DFT results

| compound | symmetry | case | method | remark | result |
|---|---|---|---|---|---|
| In1 O7 Sc1 Si2 | C2, #5 | neutral native In interstitial (In_{i}), 33-atom cell | DFT-LDA | - | net spin moment of the cell 0.999 μB; largest spin moment on one atom 0.264 μB |
| delafossite LaCuO2 | - | Zn at the Cu position (Zn_{Cu}), 1 in 8 | DFT (PBEsol) | - | net spin moment of the cell 1 μB; largest spin moment on one atom 0.115 μB |
| MgZn5S3Se3 | P3m1 | neutral Zn vacancy (site 4 of 5), 36-atom cell | PBE+D3 | doubtful: the moment doesn't fit the electron count, so bands are partly filled on this k-mesh | net spin moment of the cell 0.714 μB; largest spin moment on one atom 0.123 μB |
| WO3 | Pm-3m | neutral O vacancy, 32-atom cell | revPBE | doubtful: the moment doesn't fit the electron count, so bands are partly filled on this k-mesh | net spin moment of the cell 0.667 μB; largest spin moment on one atom 0.125 μB |
| ordered Ga0.2Al0.8Sb | Cm, #8 | neutral Al vacancy defect (Vac_{Al}) (site 1 of 4), 30-atom cell | DFT-LDA | doubtful: the moment doesn't fit the electron count, so bands are partly filled on this k-mesh | net spin moment of the cell 0.863 μB; largest spin moment on one atom 0.200 μB |
| SrMg2As2 | P-3m1 | In substituting for Mg, under -3% of biaxial strain in the (0001) plane (on the ordered crystal's own axes), 25% In | r2SCAN meta-GGA | doubtful | net spin moment of the cell 0.976 μB |
| zinc-blende AlP | F-43m | Te substituting for P, 1 in 16 | PBE+D3 | doubtful | net spin moment of the cell 0.092 μB; largest spin moment on one atom 0.001 μB |
| Al1 O4 Ta1 | P2/c, #13 | Mo at the Ta position (Mo_{Ta}), 1 in 4 | DFT-LDA | - | net spin moment of the cell 1 μB; largest spin moment on one atom 0.698 μB |
| Mo1 S3 Te1 W1 | P3m1, #156 | Cl at the S position (Cl_{S}) (site 1 of 3), 16.7% Cl | rSCAN | doubtful | net spin moment of the cell 0.101 μB; largest spin moment on one atom 0.079 μB |
| 2H-MoS2 | P6_3/mmc, #194 | neutral native Mo interstitial (Mo_{i}), 24-atom cell | revTPSS | doubtful | net spin moment of the cell 0.250 μB; largest spin moment on one atom 0.088 μB |
| Ga2 N3 Sc1 | P6_3mc, #186 | Cd at the Ga position (Cd_{Ga}) (site 1 of 2), 25% Cd | r2SCAN+D3(BJ)-ATM | - | net spin moment of the cell 1 μB; largest spin moment on one atom 0.712 μB |
| Au1 K3 O1 | Pm-3m, #221 | N at the O position (N_{O}), 1 in 7 | DFT-LDA | - | net spin moment of the cell 1 μB; largest spin moment on one atom 1.117 μB |
| Cd1 Mg1 O6 Sn2 | R3, #146 | vanadium at the Sn position (site 1 of 2), 1 in 8 | vdW-DF-cx | - | net spin moment of the cell 0.926 μB; largest spin moment on one atom 0.837 μB |
| Cd2 S4 Se1 Zn3 | R3m, #160 | neutral Zn vacancy defect (Vac_{Zn}) (next to 4 S), 40-atom cell | PBE+D3 | doubtful: the moment doesn't fit the electron count, so bands are partly filled on this k-mesh | net spin moment of the cell 1.579 μB; largest spin moment on one atom 0.201 μB |
| K2CdSe2O6 | R-3m | Bi substituting for Se, 1 in 8 | DFT (PBEsol) | - | net spin moment of the cell 1 μB; largest spin moment on one atom 0.142 μB |
| ordered LiCl0.75Br0.25 | C2/m, #12 | neutral Li vacancy defect (Vac_{Li}) (next to 1 Br and 5 Cl), under +3% of biaxial strain in the (001) plane ({311} on the underlying cubic axes), 32-atom cell | optB88-vdW | doubtful: the moment doesn't fit the electron count, so bands are partly filled on this k-mesh | net spin moment of the cell 0.651 μB; largest spin moment on one atom 0.130 μB |